Q: What does r²SCAN+rVV10 give for HfO2:(Sr,W) in the polar Pca2₁ phase, on 6.25% and 6.25% of cation sites respectively (stress-free, one quasi-random Hf28Sr2W2O64 cell, single domain, axis 1 the long one and 3 along the polarization as counted from fluorite) (remark: not checked against measurements)?
A: The elastic modulus C11 is 345 GPa, the elastic modulus C22 is 382 GPa, the elastic modulus C33 is 369 GPa, the elastic modulus C23 is 127 GPa, the elastic modulus C13 is 105 GPa and the elastic modulus C12 is 135 GPa.

Task: estimate the ωB97X-D3(BJ) result for the reactant-side complex in the gas-phase protolytic ligand exchange Al(CH3)2Cl + HN(CH3)2 → Al(N(CH3)2)(CH3)Cl + CH4 (singlet).
Answer: scissile Al–C bond distance 1.96 Å, Mayer bond order of the reaction's scissile Al–C bond 1.07, scissile H–N bond distance 1.02 Å, Mayer bond order of the reaction's scissile H–N bond 0.94, Al-N internuclear distance for the bond formed in going from reactants to products 2.04 Å and Mayer bond order of the new Al–N bond made by the reaction 0.51

Task: estimate the collision-limit rate theory on ωB97M-V//ωB97X-D3(BJ) result for the gas-phase protolysis Rh(acac)(cod) + (CH3)3CNH2 → Rh((CH3)3CNH)(cod) + Hacac (Hacac: acetylacetone (enol), acac: acetylacetonate, cod: 1,5-cyclooctadiene) (remark: this method missed its lab check on rates; no saddle was found, and the real rate may be far lower).
Answer: log₁₀ of an upper limit to the reaction efficiency per collision at 100 °C in the high-pressure limit -21.2, log₁₀ of an upper limit to the reaction efficiency per collision at 200 °C in the high-pressure limit -16.6, log₁₀ of an upper limit to the reaction efficiency per collision at 300 °C in the high-pressure limit -13.6 and log₁₀ of an upper limit to the reaction efficiency per collision at 400 °C in the high-pressure limit -11.6

Q: What does r²SCAN+rVV10 give for the band of the rock of CH3 bonded to Al (the higher in wavenumber of 2 such; one mode per cell) at the reacting site after the step AlMe2(OiPr) → AlMe(OiPr)* + Me* on uncovered (0001) face of ruthenium (1.0 nm² cell) (remark: not checked against measurements; the product may have lower forms)?
A: The IIR per cell (E ⊥ surface) is 24 km/mol.

Task: estimate the PBEsol on rescaled r²SCAN geometries result for a free-standing 0.79 nm diameter [110] nanowire of Al3Zr (space group I4/mmm) (D023 structure, 16 atoms per repeat, as Al12Zr4) (remark: not checked against measurements; run without spin, though it may be magnetic).
Answer: energy ΔE above the bulk crystalline phase (T = 0 K) 0.973 eV atom⁻¹ and effective surface energy γ_eff at 0 K (excess energy per nominal area) 1.79 J m⁻²

Q: What does binary-encounter-Bethe (BEB) theory on G0W0 levels//ωB97X-D3(BJ) give for gaseous VH(NHMe)3 (name: hydridotris(methylamido)vanadium) (remark: not checked against measurements)?
A: The total electron impact ionisation cross-section at 50 eV is 21.2 Å², the total electron impact ionisation cross-section at 70 eV is 22.5 Å², the total electron impact ionisation cross-section at 100 eV is 22.0 Å², the total electron impact ionisation cross-section at 200 eV is 17.6 Å², the total electron impact ionisation cross-section at 500 eV is 10.4 Å² and the total electron impact ionisation cross-section at 1000 eV is 6.35 Å².

Task: estimate the PBEsol ΔSCF on HSE06 geometries result for a Si atom (bonded to 3 Si at 2.35 Å and 1 Ge at 2.39 Å; 2.4 Å from the defect's centre; 7.6 Å into the Si0.75Ge0.25 from the other interface) at interstitial H (charge -1; 7.8 Å into the Si0.75Ge0.25 from the interface) in a stack of fully strained Si0.75Ge0.25 on Si(001) (remark: atoms' shifts narrowly missed their lab check; one small model of the interface; the frozen core made Si's shifts 12% too large in test molecules).
Answer: Si 2p CLS vs. the mean BE in the defect-free Si0.75Ge0.25 interior -0.28 eV, initial-state component of the Si 2p binding-energy shift, referenced to the average peak position inside the pristine Si0.75Ge0.25 -0.27 eV and total Si 2p BE shift minus its initial-state part (ref. mean line inside defect-free Si0.75Ge0.25) -0.01 eV

Task: estimate the HISS result for O_N at a two-Si-backed N dangling-bond site near the Si2N2O/Si(001) interface (4.6 Å into the amorphous Si2N2O from interface 1) (remark: one site in one model; not checked against measurements).
Answer: passivation reaction energy (negative = exothermic) with O2 and N2 molecules as reservoirs, EF at mid-gap of Si -4.30 eV